Simulation summary

- surface reaction CH3CH2I_ads → CH3CHI_ads + H_ads on Ir(111) with 7.8 × 10¹⁴ cm⁻² of preadsorbed Cl, cell cross-section 1.03 nm^2: optB88-vdW//rev-vdW-DF2 (remark: not checked against measurements; the search may have missed a lower arrangement of the layer) reaction energy with each species adsorbed separately 0.78 eV